{"formula": "clean C54-TiSi₂(001) slab", "case": "O atom (bonded to C; O-C 1.14 Å) of intact adsorbed Mo(CO)6, at a coverage of 0.64/nm²", "xc": "r2SCAN ΔSCF on r2SCAN+rVV10 geometries", "remark": "its lab check passed, but had no case like this; the thin slab distorts; the surface is metastable, as it has a lower form; at best metastable, as a reacted form is lower", "O 1s core-level binding energy relative to E_F (calibrated against one experimental peak) [eV]": 532.89}
{"formula": "monoclinic HfO₂", "sg": "P2₁/c", "case": "Br on the O site (BrO), Wyckoff 4e, neighbour shell 3 × Hf + 1 × O, d_avg = 2.19 Å", "xc": "DFT-HSE06", "remark": "the host's gap may be too narrow; this method missed its lab check", "(+3/+1) thermodynamic transition level above the valence band edge [eV]": 0.91, "(+3/+1) thermodynamic transition level below the conduction band edge [eV]": 4.81}
{"formula": "gas-phase ion-pair formation e⁻ + WO(NMe2)2 → WO(NMe2)⁻ + NMe2⁺ (rearranged) + e⁻", "xc": "r2SCAN-D4//ωB97X-D3(BJ)", "remark": "not checked against measurements; a ground state's spin is unsure", "thermochemical reaction threshold ΔE(0 K) [eV]": 9.11}
{"formula": "theta-Al₂O₃", "case": "Hf on the Al site complexed with Mg on the Al site (HfAl–MgAl), charge +1, spin 1/2, on the Al site with 6 O at a mean 1.93 Å and the Al site with 6 O at a mean 1.93 Å, about C1 symmetry, nucleus: O with 3 Al at 1.77 to 1.87 Å, 2.6 Å from the atom with the most spin", "xc": "r2SCAN on HSE06 geometries", "remark": "HSE06, which gave the structure, may spread the hole too far", "¹⁷O nuclear quadrupole coupling e²Qq/h [MHz]": 3.16, "Voronoi spin population of the atom [electrons]": 0.083}
{"formula": "pre-reactive complex for gas-phase ligand exchange between NbH₂F₃ and BH₃ to form NbH₃F₂ and BH₂F", "case": "in the singlet electronic state", "xc": "ωB97M-V//ωB97X-D3(BJ)", "remark": "not checked against measurements", "relative enthalpy ΔH at 298 K (isolated reactants taken as zero) [kJ mol⁻¹]": -173.0}
{"formula": "platinum silicide (Pt₂Si)", "sg": "I4/mmm", "case": "under [001] uniaxial tensile stress", "xc": "RPBE", "true stress at 1% tensile strain [GPa]": 1.52, "true stress at 2.5% tensile strain [GPa]": 3.93, "true stress at 5% tensile strain [GPa]": 7.62, "true stress at 7.5% tensile strain [GPa]": 10.8, "true stress at 10% tensile strain [GPa]": 13.9, "true stress at 12.5% tensile strain [GPa]": 16.6}
{"formula": "single HfS₂ sheet placed on a single polar sheet of CuGaP₂Se₆", "case": "√3 × √3 R30° on 1 × 1, polar layer strained to fit, switching from the away-from-HfS₂ to the toward-HfS₂ dipole state", "xc": "rev-vdW-DF2", "remark": "not checked against measurements; sensitive to the choice of valence shells", "energy change ΔE [meV/Å^2]": -0.67}
{"formula": "first transition state for Si-N bond cleavage in the silicon nitride cluster model Si(OH)₃-NHSiH₃ by H₃PO₄ in water", "case": "2 further explicit waters, etchant at 1 mol/L, associative path; at this point: Si-O forms", "xc": "ωB97M-V/SMD//B3LYP-D4", "Wiberg bond order (WBO) of the silicon–nitrogen bond to the leaving group": 0.54, "IAO partial charge of the central Si [e]": 1.89, "IAO charge q(N) of the leaving atom [e]": -0.94, "Wiberg bond order (WBO) of the forming silicon–oxygen bond": 0.10}
{"formula": "polar Pca2₁ Hf₀.₂₅Zr₀.₇₅O₂ containing La on 6.25% of cation sites together with compensating O-site vacancies on 1.56% of O sites", "case": "mechanically free, single Zr₂₃Hf₇La₂O₆₃ SQS, monodomain, long axis as 1, polarization as 3, sign of P taken from the fluorite reference", "xc": "DFT-PBEsol", "remark": "not checked against measurements", "piezoelectric stress coefficient e33 [C/m²]": -1.53, "piezoelectric stress coefficient e31 [C/m²]": -1.52, "piezoelectric stress coefficient e32 [C/m²]": -1.73, "piezoelectric stress coefficient e15 [C/m²]": -0.29, "piezoelectric stress coefficient e24 [C/m²]": 0.68}
{"formula": "perovskite cell of 8 BaTiO₃ units with 1 of its barium atoms replaced by cadmium", "case": "stress-free, space group Amm2, pseudocubic axes a ≤ b ≤ c", "xc": "DFT-PBEsol", "remark": "the same calculation in PBEsol on the r2SCAN+rVV10 structure missed its lab check; functionals give different space groups", "ε_∞,aa": 6.43, "high-frequency dielectric constant along b": 5.91, "electronic (ion-clamped) permittivity along c": 5.91}
{"formula": "CH₃C(C)C(C)CH₃* → CH₃C(C)C(C)CH₂* + H* on Al/Ru-terminated RuAl(110)", "xc": "rev-vdW-DF2", "remark": "this method missed its lab check", "reaction barrier measured from the adsorbed reactant [eV]": 0.97}
{"formula": "α-quartz SiO2", "sg": "P3221", "case": "Re on Si's site, charge 0, spin 1/2, about C2 symmetry, nucleus: Si with 4 O at 1.60 to 1.63 Å, 3.13 Å from the atom with the most spin, mean of 2 alike", "xc": "DFT-HSE06", "remark": "the isotropic part lacks core polarization", "isotropic part of the ²⁹Si hyperfine tensor [MHz]": -3.86, "silicon-29 dipolar hyperfine coupling constant (A∥ − A_iso)/2 [MHz]": -0.82}